Computed values

With rev-vdW-DF2, we obtain for surface-bound CH2CHCH2 on the (0001) facet of cobalt (slab cell with a surface area of 0.85 nm²) a work function (4.7 per nm²) of 3.63 eV, a mean Bader charge per adsorbate (4.7 per nm²) of -0.52 e, a work function (5.9 per nm²) of 3.89 eV and a mean Bader charge per adsorbate (5.9 per nm²) of -0.43 e.
With PBEsol on rescaled r²SCAN geometries, we obtain for a freestanding 2.2-nm-thick (111)-oriented thin film of cubic Rh (Fm-3m) (10-atomic-layer-thick film) (remark: this method missed its lab check on elements' work functions) a work function of 5.27 eV.
With r²SCAN+rVV10, we obtain for pseudomorphic Ag/Al(111) (film thickness of 3 monolayers) a work function of 4.64 eV, a shortest distance from the first layer to substrate Al of 2.78 Å, a magnitude of the top layer's Hirshfeld spin moment per atom of 0.00 μB and a top layer's d-band centre relative to the Fermi level of -4.44 eV.
Calculations on an adlayer of NH on Ir(211) (1.09 nm² cell) with rev-vdW-DF2 yield a work function (0.9 per nm²) of 5.17 eV, a mean Bader charge per adsorbate (0.9 per nm²) of -0.50 e, a work function (3.7 per nm²) of 4.40 eV, a mean Bader charge per adsorbate (3.7 per nm²) of -0.52 e, a work function (5.5 per nm²) of 3.95 eV and a mean Bader charge per adsorbate (5.5 per nm²) of -0.54 e.
Calculations on a full inhibitor layer of 3-hexyne (bound by hexyne → C6H9* + ½ H2) on bare Cu(111) (1.48 nm² cell, 2.7 molecules per nm²) with r²SCAN+rVV10 yield a work function of 3.19 eV.
With RPBE on rescaled r²SCAN geometries, we obtain for a freestanding 0.31-nm-thick (111)-oriented thin film of cubic CoSi2 (Fm-3m) (3 atomic layers, Si termination top and bottom, bulk-truncated d_12(Si–Co) = 0.77 Å) (remark: this method missed its lab check on elements' work functions) a work function of 4.77 eV.
With r2SCAN, we obtain for a freestanding 0.67-nm-thick (110)-oriented thin film of cubic W (Im-3m) (3-atomic-layer-thick film) (remark: this method missed its lab check on elements' work functions) a work function of 4.91 eV.
With r²SCAN+rVV10, we obtain for pseudomorphic W on Ta(100) (3 monolayers) a work function of 4.05 eV, a shortest distance from the first layer to substrate Ta of 2.78 Å, a Bader charge per atom of the first layer of -0.33 e, a magnitude of the top layer's Hirshfeld spin moment per atom of 0.65 μB and a top layer's d-band centre relative to the Fermi level of 0.13 eV.
With r²SCAN+rVV10, we obtain for a coherently strained Cu film on bare MgO(100) (film thickness of 3 monolayers) a work function of 4.69 eV, a shortest distance from the first layer to substrate O of 2.13 Å, a Bader charge per atom of the first layer of 0.00 e, a magnitude of the top layer's Hirshfeld spin moment per atom of 0.00 μB and a top layer's d-band centre relative to the Fermi level of -2.21 eV.
With RPBE on rescaled r²SCAN geometries, we obtain for a freestanding 1.02-nm-thick (100)-oriented thin film of cubic ScAl3 (Pm-3m) (5 atomic layers, Al-terminated on both sides, ordered N adlayer of 6 atoms/nm² on the top surface) (remark: this method missed its lab check on elements' work functions) a work function (mean of the top and bottom faces) of 4.18 eV.
With rev-vdW-DF2, we obtain for an adlayer of CH3C on Ni/Si-terminated NiSi(010) (axes b < a < c) (1.16 nm² cell) (remark: the surface itself rearranges) a work function (5.2 per nm²) of 3.97 eV, a mean Bader charge per adsorbate (5.2 per nm²) of -1.41 e, a work function (6.9 per nm²) of 3.89 eV, a mean Bader charge per adsorbate (6.9 per nm²) of -1.31 e, a work function (7.8 per nm²) of 3.79 eV and a mean Bader charge per adsorbate (7.8 per nm²) of -1.29 e.
Calculations on an adlayer of atomic C on Ru(10-15) (1.35 nm² cell) with rev-vdW-DF2 (remark: lies above a mixture of thinner and denser layers in rev-vdW-DF2) yield a work function (5.9 per nm²) of 5.63 eV and a mean Bader charge per adsorbate (5.9 per nm²) of -0.67 e.
Calculations on pseudomorphic Al on Pt(100) (3 monolayers) with r²SCAN+rVV10 yield a work function of 4.47 eV, a shortest distance from the first layer to substrate Pt of 2.56 Å, a Bader charge per atom of the first layer of 1.45 e and a magnitude of the top layer's Hirshfeld spin moment per atom of 0.00 μB.
With r²SCAN+rVV10, we obtain for pseudomorphic Pd/Rh(100) (1 monolayer) a work function of 5.03 eV, a shortest distance from the first layer to substrate Rh of 2.71 Å, a Bader charge per atom of the first layer of -0.08 e, a magnitude of the top layer's Hirshfeld spin moment per atom of 0.00 μB and a top layer's d-band centre relative to the Fermi level of -2.20 eV.
With r²SCAN+rVV10, we obtain for pseudomorphic Rh/Cu(111) (film thickness of 2 monolayers) a work function of 5.34 eV, a shortest distance from the first layer to substrate Cu of 2.63 Å, a Bader charge per atom of the first layer of -0.06 e, a magnitude of the top layer's Hirshfeld spin moment per atom of 0.00 μB and a top layer's d-band centre relative to the Fermi level of -2.28 eV.
Calculations on an adlayer of NH3 on Al/Ir-terminated IrAl(110) (1.02 nm² cell) with rev-vdW-DF2 yield a work function (3.9 per nm²) of 2.68 eV, a mean Bader charge per adsorbate (3.9 per nm²) of -0.02 e, a work function (4.9 per nm²) of 2.51 eV, a mean Bader charge per adsorbate (4.9 per nm²) of -0.03 e, a work function (5.9 per nm²) of 2.47 eV and a mean Bader charge per adsorbate (5.9 per nm²) of -0.07 e.
Calculations on pseudomorphic silver on a single layer of MoS2 (film thickness of 2 monolayers) with r²SCAN+rVV10 yield a work function of 4.55 eV, a shortest distance from the first layer to substrate S of 2.58 Å, a Bader charge per atom of the first layer of 0.09 e, a magnitude of the top layer's Hirshfeld spin moment per atom of 0.00 μB and a top layer's d-band centre relative to the Fermi level of -4.18 eV.
Calculations on an overlayer of P atoms on β-Mo2N(001) (mixed Mo/N termination) (slab cell with a surface area of 1.08 nm²) with rev-vdW-DF2 yield a work function (9.3 per nm²) of 5.13 eV, a mean Bader charge per adsorbate (9.3 per nm²) of -0.40 e, a work function (13.0 per nm²) of 5.00 eV, a mean Bader charge per adsorbate (13.0 per nm²) of -0.26 e, a work function (16.7 per nm²) of 5.11 eV and a mean Bader charge per adsorbate (16.7 per nm²) of -0.20 e.
Calculations on pseudomorphic Zn/Ag(110) (1 monolayer) with r²SCAN+rVV10 yield a work function of 4.22 eV, a shortest distance from the first layer to substrate Ag of 2.63 Å, a Bader charge per atom of the first layer of 0.21 e and a magnitude of the top layer's Hirshfeld spin moment per atom of 0.00 μB.
With RPBE on rescaled r²SCAN geometries, we obtain for a freestanding NW (wire axis ∥ [100], D = 0.78 nm) of tetragonal NbP (I4_1md) (10-atom Nb5P5 repeat unit) (remark: this method missed its lab check on elements' work functions) a work function of 4.08 eV.
Calculations on a freestanding 0.47-nm-thick (110)-oriented thin film of cubic Ta (Im-3m) (2-atomic-layer-thick film) with RPBE on rescaled r²SCAN geometries (remark: this method missed its lab check on elements' work functions) yield a work function of 4.45 eV.
With rev-vdW-DF2, we obtain for an adlayer of atomic Al on Al-terminated NiAl(100) (1.0 nm² cell) a work function (1.0 per nm²) of 4.27 eV, a mean Bader charge per adsorbate (1.0 per nm²) of -0.06 e, a work function (4.0 per nm²) of 4.29 eV, a mean Bader charge per adsorbate (4.0 per nm²) of -0.09 e, a work function (6.0 per nm²) of 4.35 eV and a mean Bader charge per adsorbate (6.0 per nm²) of -0.05 e.
With rev-vdW-DF2, we obtain for an atomic Cl adlayer on N-terminated ε-TaN(10-11) (slab cell with a surface area of 1.12 nm²) (remark: the surface itself rearranges) a work function (10.7 per nm²) of 5.68 eV, a mean Bader charge per adsorbate (10.7 per nm²) of -0.53 e, a work function (12.5 per nm²) of 5.79 eV and a mean Bader charge per adsorbate (12.5 per nm²) of -0.54 e.
With rev-vdW-DF2//r²SCAN+rVV10, we obtain for the clean Al(100) surface after uptake of 25.1 F atoms/nm² (1.27 nm² slab cell) (remark: a rebuilt layer, which a real surface needn't reach; r2SCAN+rVV10 missed its lab check on level shifts) a work function of 4.69 eV and a change in work function from the unmodified surface of 0.25 eV.